{"formula": "HfTiMoCo", "sg": "F-43m", "case": "neutral Hf-on-Co antisite, 32-atom cell, from the pure elements", "xc": "PET-OMat-S (machine-learned potential)", "formation energy [eV]": 1.37}
{"formula": "MgZr₂Mo", "sg": "P4/mmm, tetragonal", "case": "neutral Va_Mg, 32-atom supercell, elemental reference states", "xc": "GGA-PBEsol", "formation energy [eV]": 1.60}
{"formula": "In₅N₂P₃", "sg": "Cm, monoclinic", "case": "neutral Va_P (site 3 of 3), 30-atom supercell, elemental reference states", "xc": "DFT-LDA", "remark": "doubtful: it includes the strain energy of another functional's geometry", "formation energy [eV]": 2.02}
{"formula": "La₂Ni₃Zn₅", "sg": "P-4m2, tetragonal", "case": "neutral Va_Ni (4-fold site), 30-atom supercell, elemental reference states", "xc": "MS-PBEl", "remark": "doubtful: it includes the strain energy of another functional's geometry", "formation energy [eV]": 0.89}
{"formula": "HgIn₂S₄", "sg": "Fd-3m, cubic", "case": "neutral S_Hg, 28-atom supercell, elemental reference states", "xc": "HSE06 hybrid DFT", "formation energy [eV]": 2.15}
{"formula": "AgSe₂O₅", "sg": "P-1, triclinic", "case": "neutral Va_Se (site 2 of 2), 32-atom supercell, elemental reference states", "xc": "MACE-MPA-0+D3(BJ) (machine-learned potential)", "remark": "doubtful: it relaxed to a cell whose proportions differ from the given one's by over 8%", "formation energy [eV]": 3.43}
{"formula": "Ba2SrAg2", "sg": "P4/mbm", "case": "neutral Ag vacancy, 30-atom cell, from the pure elements", "xc": "optB88-vdW", "remark": "doubtful: it includes the strain energy of another functional's geometry", "formation energy [eV]": 0.96}
{"formula": "V₁₅Al", "sg": "Pm-3m, cubic", "case": "neutral Va_V (site 1 of 4), Al-rich limit, 32-atom supercell", "xc": "r2SCAN meta-GGA", "remark": "doubtful", "formation energy [eV]": 2.43}
{"formula": "Mg₂Sn₃ZnO₆", "sg": "Pm, monoclinic", "case": "neutral Va_Mg (site 1 of 2), 24-atom supercell, elemental reference states", "xc": "PET-OMat-S+D3(BJ) (machine-learned potential)", "formation energy [eV]": 5.33}
{"formula": "In₄Ga₂PAs₅", "sg": "Pm, monoclinic", "case": "neutral As_Ga (site 1 of 2), 24-atom supercell, elemental reference states", "xc": "DFT-LDA", "remark": "doubtful: it includes the strain energy of another functional's geometry", "formation energy [eV]": 1.69}
{"formula": "Ge₇Si₅", "sg": "Pm, monoclinic", "case": "neutral Va_Ge (site 5 of 7), Ge-rich limit, 24-atom supercell", "xc": "GGA-PBEsol", "formation energy [eV]": 2.72}
{"formula": "ScPtGa", "sg": "P-6m2", "case": "neutral Ga-on-Pt antisite, 36-atom cell, from the pure elements", "xc": "r2SCAN meta-GGA", "formation energy [eV]": 0.80}
{"formula": "Ba2Sr2Cu", "sg": "P4/mmm", "case": "neutral Ba vacancy (12-fold site), 30-atom cell, from the pure elements", "xc": "r2SCAN meta-GGA", "formation energy [eV]": 0.83}
{"formula": "Zr₂Cr₃Si", "sg": "P6₃/mmc, hexagonal", "case": "neutral Va_Si, 36-atom supercell, elemental reference states", "xc": "r2SCAN meta-GGA", "formation energy [eV]": 4.90}
{"formula": "Pu₂O₂S", "sg": "P-3m1, trigonal", "case": "neutral Va_S, 30-atom supercell, elemental reference states", "xc": "SevenNet-l3i5 (machine-learned potential)", "formation energy [eV]": 3.26}
{"formula": "T2-Ta5B2Si", "sg": "I4/mcm", "case": "neutral Ta vacancy (4-fold site), 32-atom cell, from the pure elements", "xc": "rev-vdW-DF2", "remark": "doubtful: it includes the strain energy of another functional's geometry", "formation energy [eV]": 2.87}
{"formula": "CoCu₃In₆", "sg": "P3m1, trigonal", "case": "neutral Coᵢ, 30-atom supercell, elemental reference states", "xc": "HSE06 hybrid DFT", "remark": "doubtful: it includes the strain energy of another functional's geometry", "formation energy [eV]": -0.37}
{"formula": "HfCrFeAl", "sg": "F-43m", "case": "neutral B interstitial, 32-atom cell, from the pure elements", "xc": "SCAN+rVV10", "remark": "doubtful: it includes the strain energy of another functional's geometry", "formation energy [eV]": 2.85}
{"formula": "ScPd₅S", "sg": "P4/mmm, tetragonal", "case": "neutral Va_Pd (11-fold site), 28-atom supercell, elemental reference states", "xc": "r2SCAN meta-GGA", "formation energy [eV]": 1.01}
{"formula": "SrSnP₂O₈", "sg": "P-3, trigonal", "case": "neutral Va_O (2-fold site), 36-atom supercell, elemental reference states", "xc": "N12", "formation energy [eV]": 3.65}
{"formula": "Cs3KAu2P2", "sg": "Pm", "case": "neutral F interstitial, 32-atom cell, from the pure elements", "xc": "HSE06 hybrid DFT", "remark": "doubtful: it includes the strain energy of another functional's geometry", "formation energy [eV]": -3.95}
{"formula": "NbVC", "sg": "C2/m, monoclinic", "case": "neutral Nb_V, 36-atom supercell, elemental reference states", "xc": "optPBE-vdW", "remark": "doubtful: it includes the strain energy of another functional's geometry", "formation energy [eV]": -0.10}
{"formula": "YPd2Sn", "sg": "P63/mmc", "case": "neutral Sn-on-Pd antisite, 32-atom cell, from the pure elements", "xc": "MACE-MPA-0 (machine-learned potential)", "formation energy [eV]": 0.84}
{"formula": "Mo₄S₃Se₂Te₃", "sg": "Pm, monoclinic", "case": "neutral S_Te (site 3 of 3), 24-atom supercell, elemental reference states", "xc": "DFT-LDA", "remark": "doubtful: it includes the strain energy of another functional's geometry", "formation energy [eV]": -0.94}
{"formula": "ZnB₂CrO₆", "sg": "R-3, rhombohedral", "case": "neutral Va_Cr, 40-atom supercell, elemental reference states", "xc": "GGA-PBEsol", "formation energy [eV]": 9.49}
{"formula": "HfPdSi", "sg": "Pnma, orthorhombic", "case": "neutral Pd_Hf, 24-atom supercell, elemental reference states", "xc": "r2SCAN meta-GGA", "formation energy [eV]": 2.15}
{"formula": "Zr₃V₂C₅", "sg": "R-3m, rhombohedral", "case": "neutral Va_C (next to 6 V), 40-atom supercell, elemental reference states", "xc": "r2SCAN meta-GGA", "formation energy [eV]": -0.28}
{"formula": "FeIr₂", "sg": "P2₁/m, monoclinic", "case": "neutral Hᵢ, Ir-rich limit, 24-atom supercell", "xc": "HSE06 hybrid DFT", "remark": "doubtful: it includes the strain energy of another functional's geometry", "formation energy [eV]": 0.75}
{"formula": "Ga₄As₃Sb", "sg": "Pmm2, orthorhombic", "case": "neutral Va_As (site 1 of 2), 32-atom supercell, elemental reference states", "xc": "GGA-PBEsol", "formation energy [eV]": 3.07}
{"formula": "La₂MnPt₉", "sg": "P4/mmm, tetragonal", "case": "neutral Mn_Pt (site 1 of 4), 24-atom supercell, elemental reference states", "xc": "TM", "remark": "doubtful: it includes the strain energy of another functional's geometry", "formation energy [eV]": -0.46}
{"formula": "Ga₄N₂AsSb", "sg": "P-4m2, tetragonal", "case": "neutral Ga_Sb, 32-atom supercell, elemental reference states", "xc": "r2SCAN meta-GGA", "remark": "doubtful", "formation energy [eV]": -0.54}
{"formula": "Ag₅Al", "sg": "P4/mmm, tetragonal", "case": "neutral Va_Ag (site 2 of 3), Ag-rich limit, 24-atom supercell", "xc": "optB86b-vdW", "remark": "doubtful: it includes the strain energy of another functional's geometry", "formation energy [eV]": 0.88}